First-principles data

1. wurtzite gallium(III) nitride [P6_3mc], Ni_i defect, lowest-energy configuration for each charge state: HSE06 hybrid DFT (remark: not checked against measurements) (2+/+) thermodynamic transition level above the valence band edge 1.26 eV, pressure coefficient of the (+2/+1) charge transition level with respect to the valence band edge 8 meV/GPa, pressure derivative of the (+2/+1) level depth below the conduction-band minimum 31 meV/GPa
2. an extra Ni atom in amorphous Al2O3, mean over cells' lowest sites: r2SCAN meta-GGA (remark: not checked against measurements; a learned potential made the glass; charge or spin leaves the guest in some cells; an electronic state is unsure; inside a band) (3+/2+) thermodynamic transition level above the valence band edge -0.37 eV
3. cubic Sc2O3 [Ia-3], Cu on Sc's site, on the 8a site with 6 O neighbours at a mean 2.12 Å: HSE06 hybrid DFT (remark: less sure for a partly filled d or f shell; the host's gap may be too narrow; this method missed its lab check) (0/−) thermodynamic transition level above the valence band edge 1.77 eV, (0/−) thermodynamic transition level below the conduction band edge 3.94 eV, (−/2−) thermodynamic transition level above the valence band edge 3.92 eV, (−/2−) thermodynamic transition level below the conduction band edge 1.79 eV
4. wurtzite AlN [P63mc], B on Al's site next to Si on Al's site, in its lowest form at each charge: r2SCAN meta-GGA (remark: not checked against measurements) (0/−) thermodynamic transition level above the valence band edge 4.62 eV, pressure coefficient of the (0/-1) charge transition level with respect to the valence band edge 17 meV/GPa, pressure derivative of the (0/-1) level depth below the conduction-band minimum 25 meV/GPa
5. monoclinic HfO2 [P21/c], P on O's site, on the 4e site with 3 Hf + 1 O neighbours at a mean 2.19 Å: r2SCAN with HSE06 band edges (remark: an unsure finite-size correction; the host's gap may be too narrow; this method missed its lab check) (5+/3+) thermodynamic transition level above the valence band edge 2.37 eV, (5+/3+) thermodynamic transition level below the conduction band edge 3.32 eV
6. CuAu-I AlGaAs2, Zr_Al defect, ordered alloy: DD-RSH-CAM (remark: less sure for a partly filled d or f shell; a charge may not be stable; this method missed its lab check) (0/−) thermodynamic transition level above the valence band edge 1.97 eV, (0/−) thermodynamic transition level below the conduction band edge 0.06 eV
7. Cu atom dissolved interstitially in amorphous Zr2Al2O7, mean of per-cell minimum-energy sites: DD-PBE0 on r2SCAN geometries (remark: not checked against measurements; a learned potential made the glass; charge or spin leaves the guest in some cells) (+/−) thermodynamic transition level above the valence band edge 4.63 eV
8. Pt_S in free-standing monolayer 2H-MoS2: dielectric-dependent range-separated hybrid r2SCAN (remark: a charge is only barely stable; such values missed their lab check) (+/0) thermodynamic transition level above the valence band edge 0.08 eV, (+/0) thermodynamic transition level below the conduction band edge 2.68 eV, charge-state transition energy E(+1/0) on the absolute vacuum scale -6.58 eV
9. beta-gallium(III) oxide [C2/m], Va_O–Va_O pair, at O sites with 3 Ga neighbors (average 1.87 Å) and 3 Ga neighbors (average 1.87 Å), spin moment 1 μB in the +1 charge state and 0 μB in the 0 charge state, with the +1 charge state in a metastable structure: DD-r2SCAN (remark: one charge is never the lowest (negative U)) (+/0) thermodynamic transition level above the valence band edge 2.72 eV, (+/0) thermodynamic transition level below the conduction band edge 2.82 eV
10. α-Al2O3 [R-3c], La on Al's site: DD-RSH-CAM (remark: less sure for a partly filled d or f shell; a charge may not be stable; the host's gap may be too wide) (2+/+) thermodynamic transition level above the valence band edge 1.83 eV, (2+/+) thermodynamic transition level below the conduction band edge 8.15 eV, (+/0) thermodynamic transition level above the valence band edge 1.96 eV, (+/0) thermodynamic transition level below the conduction band edge 8.02 eV
11. ferroelectric orthorhombic zirconium dioxide, Ru_i defect: HSE06 hybrid DFT (remark: a lower state may be missing; less sure for a partly filled d or f shell; the host's gap may be too narrow; this method missed its lab check) (0/2−) thermodynamic transition level above the valence band edge 4.61 eV, (0/2−) thermodynamic transition level below the conduction band edge 0.92 eV
12. an extra Al atom in phosphosilicate glass with one P to eight Si, mean over cells' lowest sites: DD-PBE0 on r2SCAN geometries (remark: not checked against measurements; the glass is a bond-switching model) (3+/+) thermodynamic transition level above the valence band edge 3.50 eV
13. 4H-silicon carbide [P6_3mc], Ir_Si defect, at a hexagonal (h) Si lattice site, total spin moment 1 μB in the 0 charge state and 2 μB in the -1 charge state: HSE06 hybrid DFT (0/−) thermodynamic transition level above the valence band edge 2.30 eV, (0/−) thermodynamic transition level below the conduction band edge 0.84 eV
14. In_Sn point defect in suspended monolayer 1T-SnS2: dielectric-dependent range-separated hybrid r2SCAN (remark: the defect holds the carrier little better than the perfect sheet does; the same atoms are lower as another defect; such values missed their lab check) (2+/+) thermodynamic transition level above the valence band edge 0.25 eV, (2+/+) thermodynamic transition level below the conduction band edge 3.34 eV, charge-state transition energy E(+2/+1) on the absolute vacuum scale -7.78 eV
15. cubic boron nitride, C_N defect: HSE06 hybrid DFT (remark: the host's gap may be too narrow; not checked against measurements) (0/−) thermodynamic transition level above the valence band edge 1.06 eV, (0/−) thermodynamic transition level below the conduction band edge 4.73 eV
16. beta-silicon nitride, Va_N–Mg_Si pair, 3-fold Si-coordinated N site, mean distance 1.73 Å, total magnetic moment 0 μB for q = +1 and 1 μB for q = 0: DD-r2SCAN (remark: one charge is never the lowest (negative U)) (+/0) thermodynamic transition level above the valence band edge 2.17 eV, (+/0) thermodynamic transition level below the conduction band edge 4.78 eV